Computed values

We ran PET-OMat-S (machine-learned potential) on NaAlS2 (space group C2/c) and found that its volume is 23.1 Å³/atom.